DFT results

We ran r²SCAN on Li₂Te (space group #62) and found that its theoretical minimum direct energy gap is 3.25 eV.

We ran HSE06 on P2O3S2 (space group C2) and found that its theoretical minimum direct energy gap is 5.68 eV.